At the r2SCAN + defect scattering theory level, Sn on Si's site near Si on Co's site in cobalt disilicide in Fm-3m, #225 (remark: not checked against measurements) shows a Δρ0/c in the dilute limit of 8.00 μΩ cm per at.%. At the LAK + defect scattering theory level, interstitial N next to a vacancy of Al in Al5Mo in R-3c (vacancy on the 12c Al site, in a hole beside the vacant site) (remark: not checked against measurements; probably only metastable against splitting into two defects) shows an orientationally averaged specific residual resistivity (dilute limit) of 28.1 μΩ cm per at.%.